Computed values

TiPtGa (11-20) (P6_3/mmc, #194), t_film = 8.7 Å by r2SCAN+rVV10 (remark: doubtful: it includes the strain energy of another functional's geometry) => γ_surf 2.20 J/m^2
NiWP2 (P63/mmc), (10-10) surface, 5.7 Å film by r2SCAN => γ_surf 1.88 J/m^2
Cs2Pd3S4 (110) (Fmmm, #69), t_film = 10.8 Å by r2SCAN+rVV10+SOC (remark: doubtful: it includes the strain energy of another functional's geometry) => γ_surf 0.94 J/m^2
TaMo2Si6 (C2/m), (001) surface, 9.0 Å film by MACE-MPA-0 (machine-learned potential) => γ_surf 2.40 J/m^2
PtNi3 (11-20) (R-3m, #166), t_film = 3.9 Å by BEEF-vdW (remark: doubtful: it includes the strain energy of another functional's geometry) => γ_surf 1.94 J/m^2
RhCo4 (110) (I4/mmm, #139), t_film = 7.2 Å by r2SCAN => γ_surf 2.33 J/m^2
Fe5Sb4 (I4/m), (110) surface, 6.5 Å film by r2SCAN (remark: doubtful: it includes the strain energy of another functional's geometry) => γ_surf 0.34 J/m^2
AuAg (Imma), (001) surface, 16.2 Å film by r2SCAN => γ_surf 1.05 J/m^2